{"formula": "aqueous-phase equilibrium with reactants [VO(C2H5NO2)(OH)2(H2O)2]⁺ + C2H5NO2 and products [VO2(C2H5NO2)2(H2O)]⁺ + 2 H2O", "case": "ligand, in any protonation state: glycinate", "xc": "ωB97M-V/C-PCM//B3LYP-D4 with no outer waters", "remark": "not checked against measurements, and ωB97M-V/SMD's mean absolute error on binding constants is 9.3 log units", "decadic logarithm of Keq at 25 °C": 6.7}
{"formula": "unmodified ZrO2(-111) in the monoclinic phase", "case": "ordered monolayer of the phosphonic acid C11H23O3P (R-PO(OH)2 → RPO3H* + H*, R = undec-10-enyl, H* on a surface anion)", "xc": "r2SCAN+rVV10 on rev-vdW-DF2 geometries", "remark": "not checked against measurements; a small difference, which magnifies errors; at one density or more, a proton has passed between the heads, so the equation gives their average form; at one density or more, protons moved, so the layer isn't quite the equation's product", "differential reaction energy per molecule from 2.25 to 4.51 molecules/nm² (negative = favorable) [eV]": -2.4}